Calculations on CaWO4 (I41/a) with DFT (r2SCAN) (remark: doubtful: two programs disagree under PBEsol) yield a mean distance from W to its 4 nearest neighbours of 1.799 Å.